Simulation summary

Compound; Symmetry; Case; Theory; Remark; Result
amorphous In-Ga-Zn oxide (In:Ga:Zn = 2:1:2); -; "O atom (neighbours Ga at 1.93 Å (which has 3 O), In at 2.06 Å (5 O), In at 2.08 Å (4 O); 2.99 Å from the defect) at an O vacancy (charge 0; the missing O was bonded to 1 In, 1 Ga and 1 Zn; nearest metals Ga at 1.7 Å, Zn at 1.8 Å, Zn at 2.6 Å, In at 2.9 Å and Ga at 3.7 Å), 1 eV broadening, energy scale calibrated to ZnO's measured peak"; LAK with a full core hole on r²SCAN geometries; "not checked against measurements; a learned potential made the glass"; "peak cross-section of the O K-edge absorption (1st of 2 peaks) 0.96 Mb; peak cross-section of the O K-edge absorption (2nd of 2 peaks) 0.64 Mb"
hydroxyl-covered monoclinic HfO2(-111) with OH densities of 2.3 nm⁻² (terminal) and 2.3 nm⁻² (bridging); -; "C atom (bonded to 3 H and N; one of 6 alike) of intact adsorbed ZrCp(NMe2)3, at a coverage of 0.76/nm²"; HSE06 ΔSCF on r²SCAN+rVV10 geometries; not checked against measurements; core-level C 1s binding-energy shift (relative to C bonded to 3 H and N in gaseous ZrCp(NMe2)3) 0.09 eV
the reaction Ni(CO)4* → Ni(CO)3* + CO* on Si-terminated NiSi2(111) precovered with 15.6 Si per nm²; -; 1.15 nm² cell; optB88-vdW//rev-vdW-DF2; this method puts whole depositions too far uphill; reaction energy (each species adsorbed separately) 0.07 eV
amorphous GaZnO_x (Ga/Zn = 1/1); -; "Ga atom (bonded to 5 O; to 4 O without the defect; 3.43 Å from the defect) at interstitial H (charge -1; as a hydroxyl; nearest metals Zn at 2.4 Å, Zn at 2.5 Å, Ga at 2.6 Å, Zn at 2.7 Å and Ga at 2.9 Å)"; HSE06 on r²SCAN geometries; "such values missed their lab check; a learned potential made the glass; metals trap two of the electrons; the sign means little, as η is near 1"; quadrupole coupling C_Q of ⁷¹Ga -8.8 MHz
AlP:Se (F-43m, N_Se = 7.6×10²⁰ cm⁻³, 3.12% of P sites); -; periodic neutral impurities, r2SCAN lattice of the undoped host, spin-orbit coupling neglected; LAK on r²SCAN geometries; not checked against measurements; "shift on doping of the lowest level into which the conduction band edge splits -0.151 eV; spectral weight of the lowest level into which the conduction band edge splits 33 %; shift on doping of the second-lowest level into which the conduction band edge splits 0.007 eV; spectral weight of the second-lowest level into which the conduction band edge splits 67 %"
bilayer ZnCl2 of CdI2 type with parallel layers in AbC/BcA stacking; -; bottom-up stacking notation, uppercase anions; optB86b-vdW; not checked against measurements; calculated band gap 4.34 eV
N2H4 on Ru(10-15) precovered with C7H11 (2,4-dimethylpentadienyl) at 1.2 per nm²; -; 1.69 nm² cell, dmpd: 2,4-dimethylpentadienyl; rev-vdW-DF2; -; "shortest bond from adsorbate N to surface Ru 2.20 Å; longest N-H bond length within the adsorbate 1.05 Å; N-N bond length within the adsorbate 1.46 Å"
the product complex of the gas-phase abstraction VCl4 + CH3 → VCl3 + CH3Cl; -; triplet; ωB97X-D3(BJ); -; "V-Cl distance (bond that the reaction breaks) 2.41 Å; V-Cl Mayer bond order (bond that the reaction breaks) 0.47; C-Cl distance (bond that the reaction forms) 1.79 Å; C-Cl Mayer bond order (bond that the reaction forms) 0.89"
amorphous InZnO_x (In/Zn = 1/1); -; "O atom (bonded to 4 In; 1.92 Å from the defect) at an O vacancy (charge +2; the missing O was bonded to 3 In and 1 Zn; nearest metals In at 2.0 Å, Zn at 2.2 Å, In at 2.4 Å, In at 2.5 Å and In at 3.5 Å)"; LAK on r²SCAN geometries; "such values missed their lab check; a learned potential made the glass"; quadrupole coupling C_Q of ¹⁷O -2.61 MHz
orthorhombic IrSi; Pnma; Ag_i diffusion, short axis b, intermediate axis a, long axis c; PBEsol on r²SCAN geometries; not checked against measurements; "migration barrier (along [010]) 1.34 eV; migration barrier (in all three dimensions) 2.11 eV; solution energy at the highest saddle (against bulk Ag) 4.26 eV; energy of the true interstitial above the lowest form, where it takes a host atom's site 1.02 eV; migration barrier as a true interstitial, never resting on a host atom's site 2.32 eV"
ZnO (P63mc) with Mo on 1.39% of the Zn sites (5.9×10²⁰ cm⁻³); -; periodic array of neutral dopants, at the undoped r2SCAN lattice, site symmetry 3m, no spin-orbit coupling; TASK on r²SCAN geometries; "not checked against measurements; the Fermi level is uncertain"; Fermi level above the conduction band edge 1.127 eV
clean TiN(100) slab; -; "Si atom (in C3H10NSi; bonded to N and 3 C) of the adsorbed product of the step SiMe3(NHSiMe3) → SiMe3* + NHSiMe3*, at a coverage of 0.86/nm²"; r²SCAN on r²SCAN+rVV10 geometries; "the program warned about the relaxation's electronic state; the product may have lower forms; the hole is probably overscreened in this small cell"; "Bader charge of Si (with the core hole, counting its charge) 2.24 e; adsorbate's gain of Bader electrons with the core hole (which overstates the charge transfer) 0.43"
trigonal Al3Ni2; P-3m1; Mo_Al defect, most favorable crystallographically distinct site, rich conditions limited only by the pure elements or spontaneous vacancies, no other intermetallics or compounds included; PBEsol on r²SCAN geometries; not checked against measurements; "solution energy (Ni-rich, Mo from bulk Mo) 1.34 eV; solution energy (Al-rich, Mo from bulk Mo) 2.38 eV"
amorphous InGaZnO_x (In/Ga/Zn molar ratio 2/3/1); -; "Ga atom (neighbours O at 1.82, 1.86, 1.88 and 1.91 Å; nearest metal Zn at 2.98 Å; 2.56 Å from the defect) at interstitial H (charge +1; as a hydroxyl; nearest metals Ga at 2.4 Å, Ga at 2.5 Å, Ga at 2.6 Å, In at 2.8 Å and Zn at 2.8 Å)"; r²SCAN ΔSCF; "not checked against measurements; a learned potential made the glass; without the cell's charged background, about 0.2 eV higher per unit of positive charge"; core-level Ga 2p binding-energy shift (relative to its element's mean in the defect-free film) 0.26 eV
V_O + H near the interface of amorphous Al2O3 on beta-Ga2O3(-201); -; 3.1 Å into the a-Al2O3 from interface 1; HISS; "one site in one model; a lower structure may be missing; the passivant doesn't stay bonded at the defect; includes a wider rearrangement of the stack; its depth differs with its charge; not checked against measurements"; passivation reaction energy (negative if exothermic) exchanging atoms with H2 molecules (Fermi level at mid-gap of β-Ga2O3) -1.03 eV
perovskite compound PbTiO3; -; (110) film, 0% epitaxial strain, P1 structure; r²SCAN+rVV10; not checked against measurements; calculated band gap 2.05 eV
homogeneous gas reaction in which Mo(CO)5 oxidatively adds HBr to afford MoHBr(CO)5; -; -; ωB97X-D3(BJ); the path may end in a higher isomer of the product; "reaction entropy at 298 K and 1 bar -135.6 J/(mol K); zero-point contribution to the reaction enthalpy 5.7 kJ/mol"
amorphous Ta2O5 layer between (001)-oriented TiN electrodes with an additional 5.2 oxygen atoms per square nanometre; -; "Ta atom (bonded to 5 O at 1.83 to 2.14 Å; 2.4 Å from the defect's centre; 3.3 Å into the amorphous Ta2O5 from the electrode's outer plane) at an O vacancy (1.9 Å into the amorphous Ta2O5 from the electrode's outer plane) in a stack"; PBEsol ΔSCF on r²SCAN geometries; "atoms' shifts narrowly missed their lab check; one small model of the interface; a lower structure may be missing; the shift's zero is unsure by a few tenths of an eV"; "core-level Ta 4f binding-energy shift (relative to the mean line 3 to 5.5 Å from the metal in the amorphous Ta2O5 without the defect) -0.26 eV; initial-state part of the Ta 4f shift (relative to the mean line 3 to 5.5 Å from the metal in the amorphous Ta2O5 without the defect) -0.26 eV; final-state (screening) part of the Ta 4f shift (relative to the mean line 3 to 5.5 Å from the metal in the amorphous Ta2O5 without the defect) 0.00 eV"
cubic AlSc; Pm-3m; Y_Al defect, rich limits from the elemental reference phases or the onset of spontaneous vacancy formation, neglecting secondary compound phases; r2SCAN meta-GGA; not checked against measurements; "solution energy (Sc-rich, Y from bulk Y) 0.74 eV; solution energy (Al-rich, Y from bulk Y) 1.73 eV"
gaseous Mn(NH2)(CO)3; -; name: amidotricarbonylmanganese; PBE0-D3(BJ)//ωB97X-D3(BJ); -; electronic energy of the triplet relative to the singlet 0.35 eV
vacuum-separated ZrO2 (001) slab containing 6 cation planes and constructed from the non-centrosymmetric orthorhombic structure (space group Pca2_1); -; polar axis c, with 2 × (OH⁻ added on the positive face and H⁺ added on the negative face) per 27 Å² cell, faces named by its polarization as cut; LDA on r²SCAN+rVV10 geometries; "not checked against measurements; the film left that phase as it relaxed, and what it became depends on the search; rough, as the bare film leaves this phase"; energy change from the bare film (per pair of charges put on the faces, taking up H2O, negative if favorable) -2.466 eV
free-standing (110)-cut membrane of rutile-structured SnO2 (P42/mnm) comprising 6 cationic layers; -; dopants in the second cation layer: 1 Ti for Sn in a bare 2×1 cell of 43 Å²; one-shot HSE06 on r²SCAN+rVV10 orbitals and geometries; the same calculation in r2SCAN+rVV10 missed its lab check; segregation energy from the film's middle (negative if favorable) -0.082 eV per Ti
CH3CHCH* → CH2CHCH* + H* step on a η2-CuAl(001) slab with Al/Cu termination, Miller indices referred to axes b < c < a; -; -; harmonic transition-state theory on RPBE//rev-vdW-DF2; -; "log10 of the forward rate constant in s⁻¹ (200 °C) 1.1; log10 of the forward rate constant in s⁻¹ (300 °C) 3.0; log10 of the forward rate constant in s⁻¹ (400 °C) 4.4; log10 of the backward rate constant in s⁻¹ (300 °C, per site at unit coverages) 3.6"
SiBr2N(CH3)2 adsorbed on tetragonal MoSi2(110) with mixed Mo/Si termination; -; -; r²SCAN+rVV10//rev-vdW-DF2; "the same calculation in rev-vdW-DF2 missed its lab check; some starts fell apart, so it may be short-lived"; formation energy (against CH4(g), NH3(g), SiH4(g), HBr(g) and H2(g)) -1.82 eV